Calculated properties

* gadolinium oxyselenide in I4/mmm, tetragonal: r2SCAN formation energy from the elements -3.3 eV/atom
* MgBiO2Cl in P21/m, monoclinic: r2SCAN+rVV10 formation energy from the elements -2.0 eV/atom
* RuAlO4 in I41md, tetragonal: r2SCAN+rVV10 formation energy from the elements -2.0 eV/atom
* Mo3S2Cl6 in P3m1, trigonal: PBEsol formation energy from the elements -1.0 eV/atom